Calculated properties

At the PBEsol on HSE06 geometries level, a magnesium–vacancy defect pair (Mg_Zr–V_O) in monoclinic zirconium oxide (charge +1, spin 1/2, on the O site with 3 Zr at a mean 2.09 Å, about C1 symmetry, nucleus: Zr with 7 O at 2.09 to 2.34 Å, 3.9 Å from the atom with the most spin) (remark: this charge is never the stable one; the sign means little, as η is near 1) shows a C_Q(⁹¹Zr) of -32.1 MHz.